Calculated properties

[HSE] Sn2O3 (tin sesquioxide) in R-3, 2D sheet, 1 layer: electron affinity (EA) = 2.21 eV
[AM05] Mg2O4Pd in Imma, Ca-on-Mg substitution (6-fold site), 1 in 16 (remark: doubtful: it includes the strain energy of another functional's geometry): substitutional energy = 0.27 eV
[rVV10] HfTe in P4/nmm, Bi-on-Hf substitution, 1 in 16: substitutional energy = 1.63 eV
[PET-OMat-S (machine-learned potential)] TiNiGe in P31m, neutral Ge vacancy (next to 6 Ni and 3 Ti), 27-atom cell, from the pure elements: E_f = 2.07 eV
[HSE] CsF6Pt, thin film exposing the (11-20) face, about 8 Å thick (on the ordered crystal's own axes): calculated band-gap energy = 0.00 eV
[LDA] Al2As6Ga3In in P1, neutral missing As atom (site 3 of 6), 24-atom cell, from the pure elements (remark: doubtful: it includes the strain energy of another functional's geometry): E_f = 3.30 eV
[HSE] Ni3Al in Pmmn, (001) surface, 4.3 Å film: work function = 4.79 eV
[PBEsol+DMFT] Fe3Ge in Pm-3m: highest long-lived on-site d-electron moment in the paramagnetic (PM) phase = 1.503 μB, maximum instantaneous local moment of a d shell = 2.178 μB